First-principles data

With r2SCAN molecular dynamics, we obtain for the recoil ejection of GaCl from the surface of initially clean GaAs(110) surface with Cl added to a coverage of 3.0 × 10¹⁴ cm⁻² (single trajectory, E_recoil = 5.882 eV, GaCl with its bridging ligands kicked collectively along the outward normal, 3 Ga–As + 1 Cl–Ga bonds to the surface, Ga depth 1.91 Å below the top atom, cell area 1.35 nm², 0 K) a restoring force on GaCl at 16.54 fs of 3.21 eV/Å, a restoring force on GaCl at 35.43 fs of 2.91 eV/Å, a restoring force on GaCl at 59.98 fs of 1.91 eV/Å, a restoring force on GaCl at 88.41 fs of 1.30 eV/Å, a restoring force on GaCl at 125.55 fs of 0.81 eV/Å and a restoring force on GaCl at 172.67 fs of 0.38 eV/Å.